Computed values

amorphous Si₄₈N₅₂ (density 2.982 g/cm³) by r²SCAN (remark: a learned potential made the glass) -> static dielectric constant 9.50
amorphous Hf₀.₆₉Sc₀.₃₁O₁.₂₇₄N₀.₃₈₁ by r²SCAN (remark: a learned potential made the glass) -> static dielectric constant 22.2
amorphous Al62Ge27Zr11 oxide by r²SCAN (remark: a learned potential made the glass) -> static dielectric constant 10.1
amorphous 60SiO₂·40MgO by r²SCAN (remark: a learned potential made the glass) -> static dielectric constant 6.13
amorphous Si30Sn27Ga23In20 oxide by r²SCAN (remark: a learned potential made the glass) -> static dielectric constant 11.3
amorphous 56.2Al₂O₃·43.8HfO₂ by r²SCAN (remark: a learned potential made the glass) -> static dielectric constant 11.4
amorphous Hf69La31 oxynitride with 33% N by r²SCAN (remark: a learned potential made the glass) -> static dielectric constant 23.3
amorphous 36.1Ta₂O₅·63.9TiO₂ by r²SCAN (remark: a learned potential made the glass) -> static dielectric constant 22.8
amorphous 33.3Al₂O₃·37.3TiO₂·29.3ZrO₂ by r²SCAN (remark: a learned potential made the glass) -> static dielectric constant 16.8
amorphous 50.9Ta₂O₅·30.9Al₂O₃·18.2HfO₂ by r²SCAN (remark: a learned potential made the glass) -> static dielectric constant 13.9
amorphous In88Sn12 oxide by r²SCAN (remark: a learned potential made the glass) -> static dielectric constant 16.0
amorphous (SnO₂)₀.₇₀₁(In₂O₃)₀.₂₉₉ by r²SCAN (remark: a learned potential made the glass) -> static dielectric constant 16.0
amorphous (ZnO)₀.₈₂₄(In₂O₃)₀.₁₇₆ by r²SCAN (remark: a learned potential made the glass) -> static dielectric constant 13.1
amorphous Si₇₄C₂₆ (density 2.487 g/cm³) by r²SCAN (remark: a learned potential made the glass) -> static dielectric constant 15.7
amorphous 80.2SnO₂·7Ga₂O₃·12.8ZnO by r²SCAN (remark: a learned potential made the glass) -> static dielectric constant 14.6
amorphous 61.1HfO₂·30.6Sc₂O₃·8.3Y₂O₃ by r²SCAN (remark: a learned potential made the glass) -> static dielectric constant 19.6
amorphous 35.1In₂O₃·39.2SnO₂·25.7WO₃ by r²SCAN (remark: a learned potential made the glass) -> static dielectric constant 15.7
amorphous 58.2SiO₂·19.9B₂O₃·11.3Y₂O₃·10.6Al₂O₃ by r²SCAN (remark: a learned potential made the glass) -> static dielectric constant 6.51
amorphous In55Sn26Si10Al9 oxide by r²SCAN (remark: a learned potential made the glass) -> static dielectric constant 13.5
amorphous 34.2In₂O₃·47SnO₂·18.8MgO by r²SCAN (remark: a learned potential made the glass) -> static dielectric constant 15.1
amorphous Zr69Al18Ta13 oxide by r²SCAN (remark: a learned potential made the glass) -> static dielectric constant 20.8
amorphous (In₂O₃)₀.₅₁₅(ZnO)₀.₄₈₅ by r²SCAN (remark: a learned potential made the glass) -> static dielectric constant 14.6
amorphous Hf58La28Al14 oxynitride with 10% N by r²SCAN (remark: a learned potential made the glass) -> static dielectric constant 20.3
amorphous Ga₂₇Ge₁₁Se₆₂ by r²SCAN (remark: a learned potential made the glass) -> static dielectric constant 10.6